First-principles data

1. monoclinic ordered Cs0.5Li0.5ZnCl3 [C2/c]: r²SCAN+rVV10 average Bader volume per Cs atom 36.8 Å^3, average Bader volume per Li atom 3.7 Å^3, average Bader volume per Zn atom 12.7 Å^3, average Bader volume per Cl atom 33.0 Å^3
2. tetragonal Ru4InSn6 [I-42m]: r2SCAN average Bader volume per Ru atom 19.5 Å^3, average Bader volume per In atom 22.5 Å^3, average Bader volume per Sn atom 21.5 Å^3
3. monoclinic Ga(NH3)3F3 [P21/c]: r²SCAN+rVV10 average Bader volume per Ga atom 7.1 Å^3, average Bader volume per N atom 14.5 Å^3, average Bader volume per H atom 2.8 Å^3, average Bader volume per F atom 15.0 Å^3
4. cubic CaFeAl3 [Pm-3m]: r2SCAN average Bader volume per Ca atom 14.5 Å^3, average Bader volume per Fe atom 37.8 Å^3, average Bader volume per Al atom 13.9 Å^3
5. orthorhombic RbCuPaSe3 [Cmcm]: r²SCAN+rVV10 average Bader volume per Rb atom 27.5 Å^3, average Bader volume per Cu atom 14.8 Å^3, average Bader volume per Pa atom 20.9 Å^3, average Bader volume per Se atom 34.4 Å^3
6. tetragonal ordered SrIn3.5Ga0.5 [P-4m2]: r2SCAN average Bader volume per Sr atom 22.7 Å^3, average Bader volume per In atom 30.3 Å^3, average Bader volume per Ga atom 26.1 Å^3
7. InHfSe2 [R3m]: r²SCAN+rVV10 average Bader volume per In atom 30.5 Å^3, average Bader volume per Hf atom 13.2 Å^3, average Bader volume per Se atom 28.7 Å^3
8. monoclinic LiCa2AcSe4 [P2/m]: r²SCAN+rVV10 average Bader volume per Li atom 4.6 Å^3, average Bader volume per Ca atom 14.0 Å^3, average Bader volume per Ac atom 24.9 Å^3, average Bader volume per Se atom 39.9 Å^3